compound; symmetry; system; functional; remark; result
ZrNiGe (010) surface; No. 62; 5.8 Å thick layer; DFT-PBEsol; -; work function 4.32 eV
La3TiSb5; No. 193; titanium-site hafnium, substituted fraction x = 1/4; rev-vdW-DF2; doubtful; average DOS within approximately ±0.4 eV of the Fermi level 0.349 states/eV per atom
CsRbCaCl4; -; slab cut parallel to the (100) plane, thickness ≈ 8 Å, Ba substituted for the outermost Ca; hybrid DFT (HSE06); -; computed bandgap energy 5.65 eV
Ru2Co2NiRh; No. 25; -; DFT (r2SCAN); -; magnetization M 0.83 μB/atom
Pt5TlAs; P4/mmm; neutral Pt-on-As antisite, 28-atom cell; DFT (r2SCAN); -; average DOS within approximately ±0.4 eV of the Fermi level 0.521 states/eV per atom
Mo2Ru5; No. 166; ruthenium-site gold (site 3 of 3), 20% Au doping; DFT (LDA); -; average DOS within approximately ±0.4 eV of the Fermi level 0.956 states/eV per atom
Pd5Pt7Al4; No. 38; -; DFT (r2SCAN); -; average DOS within approximately ±0.4 eV of the Fermi level 0.545 states/eV per atom
SrCa8Pd6; R-3; (0001) surface, 12.0 Å film; DFT-PBEsol; -; average DOS within approximately ±0.2 eV of the Fermi level 0.458 states/eV per atom
RbZnP; P-6m2; (11-20) surface, 10.1 Å film; hybrid DFT (HSE06); -; CBM depth below vacuum 1.94 eV
zincblende mercury telluride; -; mercury-site germanium, substituted fraction x = 1/16; DFT (r2SCAN); -; energy of substitution 1.08 eV
Cd3ZnS4; No. 38; neutral cadmium vacancy (site 1 of 2), 32-atom supercell; DFT (r2SCAN); doubtful: the moment doesn't fit the electron count, so bands are partly filled on this k-mesh; "total magnetization of the cell 1.846 μB; largest local spin magnetic moment μ_spin 0.284 μB"
GaGe2Bi; No. 122; germanium-site antimony, substituted fraction x = 1/16; MACE-MPA-0 (machine-learned potential); -; energy of substitution -0.15 eV
Sc2GaAl5N8; No. 8; neutral gallium interstitial, 32-atom supercell; hybrid DFT (HSE06); -; "computed widest band gap in the vicinity of the Fermi level 2.287 eV; computed E_gap (HOMO-LUMO) 0.000 eV"
Pb4SnSe3TeS; Pm; -; PET-OMAD-S (machine-learned potential); -; ΔH_f -0.46 eV/atom
HgGa2Se2; No. 12; -; DFT-PBEsol; -; "S-wave velocity of the polycrystalline material 1.323 km/s; Debye temperature from elastic wave velocities 147.5 K"
CaLa2Ag6; No. 191; -; DFT-PBEsol; -; computed bandgap energy 0.00 eV
MoCr (110) surface; No. 221; 8.4 Å thick layer; DFT-PBEsol; -; surface energy σ 3.24 J m-2
La3CoGaS7; No. 173; neutral interstitial copper, 24-atom supercell; DFT (r2SCAN); doubtful; computed widest band gap in the vicinity of the Fermi level 0.797 eV
Sc5AlN6; No. 47; neutral scandium vacancy (site 1 of 3), 48-atom supercell; r2SCAN+D3(BJ); doubtful: the moment doesn't fit the electron count, so bands are partly filled on this k-mesh; "total magnetization of the cell 1.282 μB; largest local spin magnetic moment μ_spin 0.195 μB"
CrSb3Se8; R-3m; -; revTPSS; -; magnetization M 0.18 μB/atom
TaMo3S6Se2; No. 187; -; DFT (LDA); -; average DOS within approximately ±0.4 eV of the Fermi level 0.216 states/eV per atom
AgCoF4 (010) surface; No. 65; 7.2 Å thick layer; hybrid DFT (HSE06); not the ground state; "average nearest-neighbor distance 1.988 Å; distance between the top and bottom atomic planes of the slab 6.475 Å; shortest interatomic distance d_min 1.841 Å"
Sc3Ir2Co; P-3m1; -; DFT-PBEsol; -; "average DOS within approximately ±0.4 eV of the Fermi level 0.360 states/eV per atom; largest local spin magnetic moment μ_spin 0.465 μB"
Hf5In3; No. 65; neutral indium vacancy (next to 10 Hf and 2 In), 32-atom cell, Hf-rich growth conditions; DFT-PBEsol; -; defect formation enthalpy ΔH_f 2.52 eV
LaCoNi; No. 187; neutral interstitial nitrogen, 24-atom supercell; DFT-PBEsol; -; "spin polarization around the Fermi energy -4.56 %; total magnetization of the cell 2.149 μB; largest local spin magnetic moment μ_spin 0.961 μB"
PdCu2Al (110) surface; No. 216; 8.3 Å thick layer; PET-MAD-S 1.6 (machine-learned potential); -; surface energy σ 1.55 J m-2
YRhPdIn; No. 216; rhodium-site gold, substituted fraction x = 1/8; DFT (r2SCAN); -; average DOS within approximately ±0.4 eV of the Fermi level 0.577 states/eV per atom
AgSnCrSe3; No. 63; -; DFT (r2SCAN); -; "average DOS within approximately ±0.4 eV of the Fermi level 0.198 states/eV per atom; largest local spin magnetic moment μ_spin 3.076 μB"
B20 CoSi; P213; Ni substituting for Si, 1 in 16; MACE-MPA-0 (machine-learned potential); -; energy of substitution 1.19 eV
Sn3Sb2Se6 (10-11) surface; No. 162; 9.3 Å thick layer; hybrid DFT (HSE06); -; computed smallest valence-to-conduction band gap at the same k-point 1.044 eV
Tm2Ni2Al; No. 71; -; HISS; -; "average DOS within approximately ±0.2 eV of the Fermi level 0.424 states/eV per atom; spin polarization around the Fermi energy 1.98 %; largest local spin magnetic moment μ_spin 2.008 μB"
InAlTe2 (11-20) surface; No. 160; 8.1 Å thick layer; DFT-PBEsol; -; ionization potential 5.00 eV